{"formula": "Ba6HfO8 (barium hafnium oxide)", "sg": "Fm-3m", "case": "at 2 GPa", "xc": "hybrid DFT (HSE06)", "theoretical bandgap energy [eV]": 3.88}
{"formula": "In4SnO8", "sg": "C2/m", "xc": "MACE-MPA-0 (machine-learned potential)", "lowest Γ-point phonon frequency excluding acoustic modes (imaginary reported as negative) [1/cm]": 61.64}
{"formula": "AlGaS2 (aluminum gallium sulfide)", "sg": "Cm", "xc": "PET-OMat-S+D3(BJ) (machine-learned potential)", "atomic volume [Å³/atom]": 21.6}
{"formula": "CsRb3Te2", "sg": "P-4m2", "xc": "SevenNet-l3i5+D3(BJ) (machine-learned potential)", "lowest Γ-point phonon frequency excluding acoustic modes (imaginary reported as negative) [1/cm]": 40.14}
{"formula": "Zn3PI3", "sg": "Pm", "xc": "DFT (r2SCAN)", "atomic volume [Å³/atom]": 30.1}
{"formula": "TlInSeCl6", "sg": "I-4", "xc": "N12-SX", "theoretical minimum vertical band gap [eV]": 3.216}
{"formula": "SrLu2S2H4", "sg": "I4/mmm", "case": "+1% uniaxial strain along [100]", "xc": "DFT (r2SCAN)", "lowest Γ-point phonon frequency excluding acoustic modes (imaginary reported as negative) [1/cm]": 69.74}
{"formula": "HgPb2Cl4 (mercury lead chloride)", "sg": "C2/m", "xc": "hybrid DFT (HSE06)", "theoretical bandgap energy [eV]": 2.69}
{"formula": "YMoB4", "sg": "P6/mmm", "xc": "DFT (r2SCAN)", "ΔE_f [eV atom⁻¹]": -0.55}
{"formula": "K3HCl2", "sg": "P-3m1", "case": "+0.75% uniaxial strain along [11-20]", "xc": "DFT-PBEsol", "atomic volume [Å³/atom]": 28.0}
{"formula": "Re-Pd compound RePd2", "sg": "Cmcm", "xc": "DFT-PBEsol", "lowest Γ-point phonon frequency excluding acoustic modes (imaginary reported as negative) [1/cm]": 116.4}
{"formula": "Ag2SnCdCl6 (silver tin cadmium chloride)", "sg": "R3", "xc": "MACE-MPA-0 (machine-learned potential)", "elastic stiffness constant C44 [GPa]": 4.65, "VRH Poisson's ratio": 0.427, "v_L (polycrystal) [km s⁻¹]": 3.317, "v_t (polycrystal) [km s⁻¹]": 1.181, "Θ_D (elastic) [K]": 133.7}
{"formula": "Li-Cu-Ni compound Li2Cu3Ni3", "sg": "Fmmm", "xc": "PET-OMat-S (machine-learned potential)", "atomic volume [Å³/atom]": 11.2}
{"formula": "Y-Au-Ag-Al compound YAuAgAl", "sg": "F-43m", "xc": "PET-OMat-S (machine-learned potential)", "v_L (polycrystal) [km s⁻¹]": 3.502, "v_t (polycrystal) [km s⁻¹]": 1.198, "Θ_D (elastic) [K]": 150.1}
{"formula": "Cu3Au-type MnNi3", "case": "-1.6% biaxial strain in the (001) plane", "xc": "DFT (r2SCAN)", "theoretical bandgap energy [eV]": 0.00, "measured": "unstrained MnNi3 (ordered fcc, Pm-3m): band gap = 0 eV (metallic, no gap)"}
{"formula": "Ca-Li-Sn compound CaLiSn", "sg": "I4/mmm", "xc": "WC", "atomic volume [Å³/atom]": 25.6}
{"formula": "ScAuAg", "sg": "I4mm", "case": "-2% uniaxial strain along [110]", "xc": "DFT (r2SCAN)", "average transverse strain [%]": 0.445}
{"formula": "Zr3PbO8 (zirconium lead oxide)", "sg": "C222", "xc": "DFT (r2SCAN)", "mass per unit volume [g cm⁻³]": 5.696, "average nearest-neighbour interatomic distance [Å]": 2.078, "a [Å]": 5.697, "lattice parameter b [Å]": 10.94, "c [Å]": 5.697, "average nearest-neighbor distance around Pb (CN = 6) [Å]": 2.162}
{"formula": "Ta2O5", "sg": "Pmmn", "case": "+0.8% biaxial strain in the (100) plane", "xc": "DD-r2SCANH", "theoretical bandgap energy [eV]": 4.69, "measured": "unstrained Ta2O5 (phase not stated): band gap = 4.2 eV (300 K)"}
{"formula": "CdI2-type SnSe2", "xc": "rev-vdW-DF2", "remark": "without LO-TO splitting", "highest Γ-point phonon frequency [1/cm]": 236}
{"formula": "HfAs", "sg": "R3m", "xc": "HSEsol", "electronic DOS in a window of about ±0.2 eV centered on the Fermi energy [states/eV per atom]": 0.128}
{"formula": "LaYO2", "sg": "R-3m", "xc": "GAM", "remark": "without LO-TO splitting", "highest Γ-point phonon frequency [1/cm]": 541}
{"formula": "Ca-Ag-In compound CaAgIn5", "sg": "P4/mmm", "xc": "DFT (r2SCAN)", "ΔE_f [eV atom⁻¹]": -0.26}
{"formula": "AgCdAlSe3 (silver cadmium aluminum selenide)", "sg": "Cm", "xc": "DFT (r2SCAN)", "remark": "doubtful", "hole effective mass (harmonic mean over directions) [mₑ]": 0.897}
{"formula": "Hf2ZrC2 (hafnium zirconium carbide)", "sg": "R-3m", "xc": "PET-OMAD-S (machine-learned potential)", "remark": "without LO-TO splitting", "highest Γ-point phonon frequency [1/cm]": 584}
{"formula": "Na2AgTiF7", "sg": "Cm", "xc": "DFT-PBEsol", "mass per unit volume [g cm⁻³]": 3.829, "average nearest-neighbour interatomic distance [Å]": 2.032, "a [Å]": 7.517, "lattice parameter b [Å]": 7.475, "c [Å]": 5.183, "angle between the a and c axes of the conventional cell [°]": 94.49}
{"formula": "PtSnSeS2", "sg": "C2/m", "xc": "AK13", "hole effective mass (harmonic mean over directions) [mₑ]": 1.218}
{"formula": "Ni4NbWAl6", "sg": "C2/m", "xc": "PET-OMat-S (machine-learned potential)", "bulk modulus B_0 [GPa]": 153}
{"formula": "Co2GaGe2 (cobalt gallium germanide)", "sg": "P-3m1", "xc": "SevenNet-l3i5 (machine-learned potential)", "atomic volume [Å³/atom]": 13.9}
{"formula": "Pt3Ni2In", "sg": "P4/mmm", "xc": "hybrid DFT (HSE06)", "remark": "doubtful", "G_Hill [GPa]": 55.57, "VRH-averaged elastic modulus E [GPa]": 151.5, "elastic stiffness constant C11 [GPa]": 325.8, "elastic stiffness constant C12 [GPa]": 90.70, "elastic stiffness constant C13 [GPa]": 144.0, "elastic stiffness constant C33 [GPa]": 247.8}
{"formula": "AgSbS", "sg": "C2/m", "case": "at 4.5 GPa", "xc": "DFT-PBEsol", "remark": "without LO-TO splitting", "highest Γ-point phonon frequency [1/cm]": 267}
{"formula": "body-centered cubic SF6", "case": "at 8 GPa", "xc": "rVV10", "theoretical bandgap energy [eV]": 5.60}